B2GP-PLYP-D3(BJ)//ωB97X-D3(BJ) predicts that the dissociative attachment process e + RuOF → O + RuF⁻ in the gas phase (remark: not checked against measurements; a ground state's spin is unsure; spin-contaminated) has a thermodynamic threshold energy at 0 K of 4.03 eV.
PBE0-D3(BJ)//ωB97X-D3(BJ) gives the gas-phase dissociative ionization e⁻ + YMeCl2 → YCl2 + CH3⁺ + 2 e⁻ (remark: not checked against measurements) a thermodynamic threshold energy at 0 K of 12.81 eV.
B2GP-PLYP-D3(BJ)//ωB97X-D3(BJ) predicts that the gas-phase dissociative electron attachment e⁻ + CF2I → CF2 + I⁻ (remark: not checked against measurements) has a thermodynamic threshold energy at 0 K of -2.09 eV.
B2GP-PLYP-D3(BJ)//ωB97X-D3(BJ) predicts that the gas-phase dissociative electron attachment e⁻ + SnEtCl → SnEt + Cl⁻ (remark: not checked against measurements) has a thermodynamic threshold energy at 0 K of 0.47 eV.
r2SCAN-D4//ωB97X-D3(BJ) gives F⁻ formation from gaseous PFBr by electron-induced ion-pair dissociation, leaving PBr⁺ (remark: not checked against measurements) a thermodynamic threshold energy at 0 K of 10.58 eV.
CCSD(T)//ωB97X-D3(BJ) gives the dissociative attachment process e + CuF(NH₂) → F + Cu(NH₂)⁻ in the gas phase (remark: not checked against measurements) a thermodynamic threshold energy at 0 K of 3.47 eV.
PBE0-D3(BJ)//ωB97X-D3(BJ) gives dissociative electron capture by gaseous GeCl₃(O₂CH) to give GeCl₂(O₂CH) + Cl⁻ (remark: not checked against measurements) a thermodynamic threshold energy at 0 K of 0.19 eV.
CCSD(T)//ωB97X-D3(BJ) gives the gas-phase dissociative electron attachment e⁻ + GaMe(vinyl) → Ga(vinyl)⁻ + CH3 (remark: not checked against measurements) a thermodynamic threshold energy at 0 K of 1.29 eV.
ωB97M-V//ωB97X-D3(BJ) predicts that the gas-phase dissociative ionization e⁻ + CBrI2 → CI2⁺ + Br + 2 e⁻ (remark: not checked against measurements) has a thermodynamic threshold energy at 0 K of 10.64 eV.
B2GP-PLYP-D3(BJ)//ωB97X-D3(BJ) predicts that the gas-phase dissociative electron attachment e⁻ + GeH2Et → GeH2 + C2H5⁻ (remark: not checked against measurements) has a thermodynamic threshold energy at 0 K of 2.36 eV.
B2GP-PLYP-D3(BJ)//ωB97X-D3(BJ) gives the gas-phase dissociative electron attachment e⁻ + Ti(vinyl)4 → Ti(vinyl)3 + C2H3⁻ (remark: not checked against measurements) a thermodynamic threshold energy at 0 K of 2.24 eV.
B2GP-PLYP-D3(BJ)//ωB97X-D3(BJ) gives the gas-phase ion-pair formation e⁻ + CuCl(CNMe) → CuCl⁻ + CNMe⁺ + e⁻ (CNMe: methyl isocyanide) (remark: not checked against measurements) a thermodynamic threshold energy at 0 K of 12.36 eV.
B2GP-PLYP-D3(BJ)//ωB97X-D3(BJ) predicts that electron-impact cracking of PbOCl gas to PbCl⁺ + O + 2e⁻ (remark: not checked against measurements) has a thermodynamic threshold energy at 0 K of 9.96 eV.
CCSD(T)//ωB97X-D3(BJ) gives electron-impact cracking of MoF₄ gas to MoF₃⁺ + F + 2e⁻ (remark: not checked against measurements) a thermodynamic threshold energy at 0 K of 14.01 eV.
ωB97M-V//ωB97X-D3(BJ) gives the gas-phase reaction e + ReI₂ → ReI + I⁺ + 2e (remark: not checked against measurements; includes a large, rough spin-orbit shift; a ground state's spin is unsure) a thermodynamic threshold energy at 0 K of 13.68 eV.
r2SCAN-D4//ωB97X-D3(BJ) gives the gas-phase ion-pair formation e⁻ + Co(CO)(NO)(SMe2) → Co(NO)(SMe2)⁻ + CO⁺ + e⁻ (remark: not checked against measurements) a thermodynamic threshold energy at 0 K of 15.55 eV.